First-principles data

compound & symmetry & system & functional & lattice constant a [Å] & unit-cell edge length c [Å] & doped-site bond distance d$_{avg}$, averaged over the 10 nearest neighbours [Å] & volumetric strain based on volume per atom [%] \\
\hline
Hf$_4$IrPd & P4/mcc, No. 124 & nickel-for-palladium substitution, substituted fraction x = 1/4 & r²SCAN & 6.469 & 5.559 & 2.766 & -1.042 \\